We ran r2SCAN on a Ga atom (neighbours O at 1.77, 1.88, 1.90 and 1.92 Å; nearest metal Ga at 2.79 Å; 2.38 Å from the defect) at an O vacancy holding two H (charge +1; as two H on metals; the missing O was bonded to 2 Ga and 1 Zn; nearest metals Ga at 2.0 Å, Zn at 2.0 Å, Ga at 2.4 Å, Zn at 3.1 Å and Ga at 3.2 Å) in non-crystalline Ga-Zn oxide of metal composition Ga:Zn = 1:1 (remark: a learned potential made the glass; the structure isn't a minimum in HSE06; this method's Ga and In couplings were 30 to 70% too small in two measured radicals; the isotropic part lacks core polarization; this form is never the stable one in HSE06) and found that its ⁶⁹Ga Fermi-contact hyperfine constant is -20.0 MHz, its ⁶⁹Ga principal hyperfine coupling (smallest in magnitude) is -15.6 MHz, its principal ⁶⁹Ga hyperfine coupling constant of intermediate magnitude is -21.7 MHz and its largest-magnitude ⁶⁹Ga A-tensor principal component is -22.7 MHz. We ran LAK on r2SCAN geometries on a Ga atom (neighbours O at 1.90, 1.92, 1.97, 1.98 and 1.99 Å; nearest metal Zn at 2.80 Å; 3.74 Å from the defect) at interstitial H (charge 0; as H on metal; nearest metals Zn at 1.7 Å, Ga at 2.2 Å, Ga at 2.7 Å, In at 2.9 Å and Zn at 3.2 Å) in amorphous InGaZnO₄ generated with a cooling rate of 3 K/ps (remark: a learned potential made the glass; the isotropic part lacks core polarization; this form is never the stable one in HSE06) and found that its ⁶⁹Ga Fermi-contact hyperfine constant is -41.9 MHz, its ⁶⁹Ga principal hyperfine coupling (smallest in magnitude) is -40.5 MHz, its principal ⁶⁹Ga hyperfine coupling constant of intermediate magnitude is -42.5 MHz and its largest-magnitude ⁶⁹Ga A-tensor principal component is -42.7 MHz. When a Ga atom (neighbours O at 1.83, 1.84 and 1.88 Å; nearest metal Ga at 3.16 Å; 1.89 Å from the defect) with the most spin in its sphere at an O vacancy (charge +1; the missing O was bonded to 2 In, 1 Ga and 1 Zn; nearest metals Ga at 1.9 Å, In at 2.4 Å, In at 2.5 Å, Zn at 2.5 Å and In at 3.6 Å) in amorphous In-Ga-Zn oxide (In:Ga:Zn = 3:1:1) is calculated with LAK on r2SCAN geometries (remark: not checked against measurements; a learned potential made the glass; it may ionize in a larger cell; the isotropic part lacks core polarization; this form is never the stable one in HSE06), the ⁶⁹Ga Fermi-contact hyperfine constant is 1627 MHz, the ⁶⁹Ga principal hyperfine coupling (smallest in magnitude) is 1572 MHz, the principal ⁶⁹Ga hyperfine coupling constant of intermediate magnitude is 1574 MHz and the largest-magnitude ⁶⁹Ga A-tensor principal component is 1734 MHz. We ran LAK on r2SCAN geometries on a Ga atom (neighbours O at 1.80, 1.85 and 1.89 Å; nearest metal Ga at 2.83 Å; 1.79 Å from the defect) with the most spin in its sphere at an O vacancy (charge +1; the missing O was bonded to 3 Ga; nearest metals Ga at 1.8 Å, Ga at 1.8 Å, Ga at 2.4 Å, Ga at 3.3 Å and Zn at 3.4 Å) in amorphous In-Ga-Zn oxide (In:Ga:Zn = 1:2:1) (remark: not checked against measurements; a learned potential made the glass; the isotropic part lacks core polarization; this form is never the stable one in HSE06) and found that its ⁶⁹Ga Fermi-contact hyperfine constant is 1202 MHz, its ⁶⁹Ga principal hyperfine coupling (smallest in magnitude) is 1138 MHz, its principal ⁶⁹Ga hyperfine coupling constant of intermediate magnitude is 1140 MHz and its largest-magnitude ⁶⁹Ga A-tensor principal component is 1327 MHz. When a Ga atom (neighbours O at 1.82, 1.87, 1.88 and 1.90 Å; nearest metal Zn at 2.99 Å; 2.31 Å from the defect) at an O vacancy (charge +1; the missing O was bonded to 2 In and 2 Ga; nearest metals In at 2.1 Å, Ga at 2.3 Å, In at 2.3 Å, Ga at 2.4 Å and In at 3.0 Å) in amorphous In-Ga-Zn-O (In:Ga:Zn = 3:2:1) is calculated with LAK on r2SCAN geometries (remark: not checked against measurements; a learned potential made the glass; it may ionize in a larger cell; the isotropic part lacks core polarization; this form is never the stable one in HSE06), the ⁶⁹Ga Fermi-contact hyperfine constant is 84.0 MHz, the ⁶⁹Ga principal hyperfine coupling (smallest in magnitude) is 80.0 MHz, the principal ⁶⁹Ga hyperfine coupling constant of intermediate magnitude is 81.0 MHz and the largest-magnitude ⁶⁹Ga A-tensor principal component is 92.0 MHz. When a Ga atom (neighbours O at 1.86, 1.88, 1.89 and 1.90 Å; nearest metal Ga at 2.95 Å; 4.06 Å from the defect) at an O vacancy (charge +1; the missing O was bonded to 3 Ga; nearest metals Ga at 1.9 Å, Ga at 2.1 Å, Ga at 2.2 Å, Zn at 2.9 Å and Ga at 3.0 Å) in amorphous Ga-Zn oxide (Ga:Zn = 5:1) is calculated with LAK on r2SCAN geometries (remark: not checked against measurements; a learned potential made the glass; it may ionize in a larger cell; the isotropic part lacks core polarization; this form is never the stable one in HSE06), the ⁶⁹Ga Fermi-contact hyperfine constant is 136 MHz, the ⁶⁹Ga principal hyperfine coupling (smallest in magnitude) is 133 MHz, the principal ⁶⁹Ga hyperfine coupling constant of intermediate magnitude is 133 MHz and the largest-magnitude ⁶⁹Ga A-tensor principal component is 142 MHz. When a Ga atom (neighbours O at 1.86, 1.89, 2.01 and 2.07 Å; nearest metal Zn at 2.84 Å; 1.97 Å from the defect) with the most spin in its sphere at an O vacancy (charge +1; the missing O was bonded to 1 Ga and 3 Zn; nearest metals Ga at 2.0 Å, Zn at 2.1 Å, Zn at 2.3 Å, Zn at 2.4 Å and Zn at 3.5 Å) in non-crystalline Ga-Zn oxide of metal composition Ga:Zn = 1:2 is calculated with LAK on r2SCAN geometries (remark: not checked against measurements; a learned potential made the glass; the isotropic part lacks core polarization; this form is never the stable one in HSE06), the ⁶⁹Ga Fermi-contact hyperfine constant is 1530 MHz, the ⁶⁹Ga principal hyperfine coupling (smallest in magnitude) is 1481 MHz, the principal ⁶⁹Ga hyperfine coupling constant of intermediate magnitude is 1485 MHz and the largest-magnitude ⁶⁹Ga A-tensor principal component is 1623 MHz. When a Ga atom (neighbours O at 1.84, 1.85 and 1.87 Å; nearest metal Zn at 2.67 Å; 2.77 Å from the defect) with the most spin in its sphere at an O vacancy holding one H (charge 0; as H on metal; the missing O was bonded to 1 Ga and 2 Zn; nearest metals Zn at 1.8 Å, Zn at 2.1 Å, Zn at 2.7 Å, Zn at 2.8 Å and Ga at 2.8 Å) in non-crystalline Ga-Zn oxide of metal composition Ga:Zn = 1:5 is calculated with LAK on r2SCAN geometries (remark: not checked against measurements; a learned potential made the glass; the structure isn't a minimum in HSE06; the isotropic part lacks core polarization; this form is never the stable one in HSE06), the ⁶⁹Ga Fermi-contact hyperfine constant is 1056 MHz, the ⁶⁹Ga principal hyperfine coupling (smallest in magnitude) is 999 MHz, the principal ⁶⁹Ga hyperfine coupling constant of intermediate magnitude is 1006 MHz and the largest-magnitude ⁶⁹Ga A-tensor principal component is 1163 MHz. We ran HSE06 on r2SCAN geometries on a Ga atom (neighbours O at 1.83, 1.84, 1.85 and 1.87 Å; nearest metal Ga at 3.03 Å; 4.59 Å from the defect) at an O vacancy (charge +1; the missing O was bonded to 3 Ga; nearest metals Ga at 1.9 Å, Ga at 2.2 Å, Ga at 2.3 Å, Ga at 3.3 Å and Ga at 3.4 Å) in amorphous form of Ga₂O₃ (remark: not checked against measurements; a learned potential made the glass; this method's Ga and In couplings were 30 to 70% too small in two measured radicals; the isotropic part lacks core polarization; this form is never the stable one in HSE06) and found that its ⁶⁹Ga Fermi-contact hyperfine constant is 51.9 MHz, its ⁶⁹Ga principal hyperfine coupling (smallest in magnitude) is 49.0 MHz, its principal ⁶⁹Ga hyperfine coupling constant of intermediate magnitude is 49.2 MHz and its largest-magnitude ⁶⁹Ga A-tensor principal component is 57.6 MHz. We ran r2SCAN on a Ga atom (neighbours O at 1.84, 1.85, 1.89 and 1.92 Å; nearest metal Zn at 3.03 Å; 4.39 Å from the defect) at an O vacancy (charge +1; the missing O was bonded to 1 In and 2 Ga; nearest metals Ga at 1.8 Å, Ga at 2.0 Å, In at 2.3 Å, Ga at 3.4 Å and Zn at 3.6 Å) in amorphous In-Ga-Zn-O (In:Ga:Zn = 2:3:1) (remark: not checked against measurements; a learned potential made the glass; this method's Ga and In couplings were 30 to 70% too small in two measured radicals; the isotropic part lacks core polarization; this form is never the stable one in HSE06) and found that its ⁶⁹Ga Fermi-contact hyperfine constant is 85.4 MHz, its ⁶⁹Ga principal hyperfine coupling (smallest in magnitude) is 82.8 MHz, its principal ⁶⁹Ga hyperfine coupling constant of intermediate magnitude is 83.1 MHz and its largest-magnitude ⁶⁹Ga A-tensor principal component is 90.3 MHz. When a Ga atom (neighbours O at 1.87, 1.92, 1.96 and 2.07 Å; nearest metal Zn at 2.94 Å; 1.86 Å from the defect) with the most spin in its sphere at an O vacancy (charge +1; the missing O was bonded to 1 In, 2 Ga and 1 Zn; nearest metals Ga at 1.8 Å, Ga at 1.9 Å, In at 2.2 Å, Zn at 2.2 Å and In at 3.7 Å) in amorphous In-Ga-Zn-O (In:Ga:Zn = 2:1:1) is calculated with HSE06 on r2SCAN geometries (remark: not checked against measurements; a learned potential made the glass; this method's Ga and In couplings were 30 to 70% too small in two measured radicals; the isotropic part lacks core polarization; this form is never the stable one in HSE06), the ⁶⁹Ga Fermi-contact hyperfine constant is 613 MHz, the ⁶⁹Ga principal hyperfine coupling (smallest in magnitude) is 577 MHz, the principal ⁶⁹Ga hyperfine coupling constant of intermediate magnitude is 580 MHz and the largest-magnitude ⁶⁹Ga A-tensor principal component is 681 MHz. We ran HSE06 on r2SCAN geometries on a Ga atom (neighbours O at 1.83, 1.88, 1.95 and 2.07 Å; nearest metal Ga at 2.99 Å; 1.67 Å from the defect) at an O vacancy (charge +1; the missing O was bonded to 3 Ga; nearest metals Ga at 1.7 Å, Ga at 1.7 Å, Zn at 3.1 Å, Ga at 3.3 Å and Zn at 3.3 Å) in amorphous In-Ga-Zn-O (In:Ga:Zn = 1:3:2) (remark: not checked against measurements; a learned potential made the glass; this method's Ga and In couplings were 30 to 70% too small in two measured radicals; the isotropic part lacks core polarization; this form is never the stable one in HSE06) and found that its ⁶⁹Ga Fermi-contact hyperfine constant is 298 MHz, its ⁶⁹Ga principal hyperfine coupling (smallest in magnitude) is 271 MHz, its principal ⁶⁹Ga hyperfine coupling constant of intermediate magnitude is 273 MHz and its largest-magnitude ⁶⁹Ga A-tensor principal component is 349 MHz. We ran LAK on r2SCAN geometries on a Ga atom (neighbours O at 1.83, 1.86 and 1.87 Å; nearest metal Zn at 2.64 Å; 4.53 Å from the defect) with the most spin in its sphere at an O vacancy holding one H (charge 0; as H on metal; the missing O was bonded to 2 Ga and 1 Zn; nearest metals Ga at 1.9 Å, Ga at 2.0 Å, Zn at 2.1 Å, Ga at 2.6 Å and Zn at 3.1 Å) in non-crystalline Ga-Zn oxide of metal composition Ga:Zn = 2:1 (remark: not checked against measurements; a learned potential made the glass; the isotropic part lacks core polarization; this form is never the stable one in HSE06) and found that its ⁶⁹Ga Fermi-contact hyperfine constant is 2201 MHz, its ⁶⁹Ga principal hyperfine coupling (smallest in magnitude) is 2125 MHz, its principal ⁶⁹Ga hyperfine coupling constant of intermediate magnitude is 2127 MHz and its largest-magnitude ⁶⁹Ga A-tensor principal component is 2350 MHz. We ran r2SCAN on a Ga atom (neighbours O at 1.82, 1.84, 1.85 and 1.88 Å; nearest metal In at 3.05 Å; 4.75 Å from the defect) at an O vacancy (charge +1; the missing O was bonded to 2 In and 2 Ga; nearest metals Ga at 1.8 Å, In at 2.5 Å, Ga at 2.6 Å, In at 2.8 Å and Ga at 3.4 Å) in amorphous In-Ga oxide (In:Ga = 2:1) (remark: not checked against measurements; a learned potential made the glass; it may ionize in a larger cell; this method's Ga and In couplings were 30 to 70% too small in two measured radicals; the isotropic part lacks core polarization; this form is never the stable one in HSE06) and found that its ⁶⁹Ga Fermi-contact hyperfine constant is 117 MHz, its ⁶⁹Ga principal hyperfine coupling (smallest in magnitude) is 114 MHz, its principal ⁶⁹Ga hyperfine coupling constant of intermediate magnitude is 114 MHz and its largest-magnitude ⁶⁹Ga A-tensor principal component is 124 MHz. When a Ga atom (neighbours O at 1.80, 1.80 and 1.86 Å; nearest metal Ga at 3.04 Å; 1.74 Å from the defect) at an O vacancy (charge +1; the missing O was bonded to 2 In and 1 Ga; nearest metals Ga at 1.7 Å, In at 2.0 Å, In at 2.1 Å, In at 3.1 Å and Ga at 3.2 Å) in amorphous In-Ga-Zn-O (In:Ga:Zn = 4:2:3) is calculated with HSE06 on r2SCAN geometries (remark: not checked against measurements; a learned potential made the glass; this method's Ga and In couplings were 30 to 70% too small in two measured radicals; the isotropic part lacks core polarization; this form is never the stable one in HSE06), the ⁶⁹Ga Fermi-contact hyperfine constant is 564 MHz, the ⁶⁹Ga principal hyperfine coupling (smallest in magnitude) is 531 MHz, the principal ⁶⁹Ga hyperfine coupling constant of intermediate magnitude is 532 MHz and the largest-magnitude ⁶⁹Ga A-tensor principal component is 629 MHz. When a Ga atom (neighbours O at 1.87, 1.88, 1.95 and 1.97 Å; nearest metal Ga at 2.87 Å; 1.78 Å from the defect) at an O vacancy (charge +1; the missing O was bonded to 3 Ga; nearest metals Ga at 1.8 Å, Ga at 1.8 Å, Ga at 2.0 Å, Ga at 3.3 Å and Ga at 3.5 Å) in non-crystalline In-Ga oxide of metal composition In:Ga = 1:5 is calculated with r2SCAN (remark: not checked against measurements; a learned potential made the glass; this method's Ga and In couplings were 30 to 70% too small in two measured radicals; the isotropic part lacks core polarization; this form is never the stable one in HSE06), the ⁶⁹Ga Fermi-contact hyperfine constant is 180 MHz, the ⁶⁹Ga principal hyperfine coupling (smallest in magnitude) is 167 MHz, the principal ⁶⁹Ga hyperfine coupling constant of intermediate magnitude is 168 MHz and the largest-magnitude ⁶⁹Ga A-tensor principal component is 205 MHz. We ran HSE06 on r2SCAN geometries on a Ga atom (neighbours O at 1.82, 1.84 and 1.86 Å; nearest metal Ga at 2.94 Å; 1.88 Å from the defect) with the most spin in its sphere at an O vacancy (charge +1; the missing O was bonded to 1 In and 1 Ga; nearest metals Ga at 1.9 Å, In at 1.9 Å, Ga at 2.7 Å, Zn at 3.0 Å and Ga at 3.6 Å) in amorphous In-Ga-Zn oxide (In:Ga:Zn = 1:4:1) (remark: not checked against measurements; a learned potential made the glass; this method's Ga and In couplings were 30 to 70% too small in two measured radicals; the isotropic part lacks core polarization; this form is never the stable one in HSE06) and found that its ⁶⁹Ga Fermi-contact hyperfine constant is 1267 MHz, its ⁶⁹Ga principal hyperfine coupling (smallest in magnitude) is 1204 MHz, its principal ⁶⁹Ga hyperfine coupling constant of intermediate magnitude is 1206 MHz and its largest-magnitude ⁶⁹Ga A-tensor principal component is 1392 MHz. We ran r2SCAN on a Ga atom (neighbours O at 1.86, 1.88 and 1.89 Å; nearest metal Ga at 3.05 Å; 1.75 Å from the defect) with the most spin in its sphere at an O vacancy (charge +1; the missing O was bonded to 1 In and 2 Ga; nearest metals Ga at 1.8 Å, Ga at 1.9 Å, In at 2.0 Å, Ga at 3.0 Å and Ga at 3.3 Å) in non-crystalline In-Ga oxide of metal composition In:Ga = 1:2 (remark: not checked against measurements; a learned potential made the glass; this method's Ga and In couplings were 30 to 70% too small in two measured radicals; the isotropic part lacks core polarization; this form is never the stable one in HSE06) and found that its ⁶⁹Ga Fermi-contact hyperfine constant is 1899 MHz, its ⁶⁹Ga principal hyperfine coupling (smallest in magnitude) is 1844 MHz, its principal ⁶⁹Ga hyperfine coupling constant of intermediate magnitude is 1846 MHz and its largest-magnitude ⁶⁹Ga A-tensor principal component is 2006 MHz. We ran LAK on r2SCAN geometries on a Ga atom (neighbours O at 1.83, 1.83, 1.85 and 1.89 Å; nearest metal Ga at 2.87 Å; 2.71 Å from the defect) at interstitial H (charge 0; as H on metal; nearest metals Zn at 1.8 Å, Ga at 2.7 Å, Zn at 2.9 Å, In at 2.9 Å and In at 3.2 Å) in amorphous In-Ga-Zn-O (In:Ga:Zn = 1:1:2) (remark: a learned potential made the glass; the structure isn't a minimum in HSE06; the isotropic part lacks core polarization; this form is never the stable one in HSE06) and found that its ⁶⁹Ga Fermi-contact hyperfine constant is -26.7 MHz, its ⁶⁹Ga principal hyperfine coupling (smallest in magnitude) is -25.9 MHz, its principal ⁶⁹Ga hyperfine coupling constant of intermediate magnitude is -26.7 MHz and its largest-magnitude ⁶⁹Ga A-tensor principal component is -27.4 MHz.